initially bare Cu(111), then modified (added S: 9.1 per nm²), recoil ejection of S from the surface, kick along the outward normal to the S atom, which has 3 S-Cu bonds to the surface and is outermost, 0.66 nm² cell at 0 K, one trajectory after a recoil of 6.884 eV | r²SCAN molecular dynamics | maximum restoring force on the S atom: 4.03 eV/Å | upward shift of the sulfur atom where the force is largest: 0.97 Å | trajectory angle to the surface normal upon detachment of the sulfur: 42 degrees | parallel kinetic energy E_∥ of S on clearing the surface: 0.17 eV | slab kinetic energy as the S atom clears the surface: 0.54 eV | max atomic displacement (slab atoms, at the time of S escape): 0.57 Å